First-principles data

r2SCAN+U run on BaNiF5 (P212121), at 300 K finished: frequency below which phonons contribute 50% of κ_L in 100 nm grains = 49 cm-1, frequency below which phonons contribute 90% of κ_L in 100 nm grains = 106 cm-1
DFT-r2SCAN run on Al4CO4 (Cmc21) finished: average linear thermal expansion coefficient at 100 K = -0.3 ppm/K, average linear thermal expansion coefficient at 200 K = 0.6 ppm/K, average linear thermal expansion coefficient at 300 K = 1.9 ppm/K, average linear thermal expansion coefficient at 400 K = 2.8 ppm/K, average linear thermal expansion coefficient at 500 K = 3.4 ppm/K, average linear thermal expansion coefficient at 700 K = 4.0 ppm/K
DFT-r2SCAN run on GaAlTeO₆ (#102), at a temperature of 600 K finished: frequency below which phonons contribute 50% of κ_L in 100 nm grains = 123 cm-1, frequency below which phonons contribute 90% of κ_L in 100 nm grains = 301 cm-1
r2SCAN with spin–orbit coupling run on Al₂GeTe₄ (#82), negative charge carriers (e⁻) (remark: The undoped crystal's own electrons and holes change the coefficient by 10 μV/K or more up to 10¹⁸ per cm³ at 600 K and up to 10¹⁹ at 900 K, and the second set's often at heavier doping and lower temperature too. Those values hang on the gap, and on giving electrons and holes the same relaxation time. r2SCAN usually makes a gap too narrow. HSE06 gives these bands a gap of 0.88 eV) finished: thermopower S with 1e+18 carriers/cm³ at 600 K = -456 μV/K, thermopower S with 1e+19 carriers/cm³ at 600 K = -386 μV/K, thermopower S with 1e+20 carriers/cm³ at 600 K = -202 μV/K, thermopower S with 1e+21 carriers/cm³ at 600 K = -77 μV/K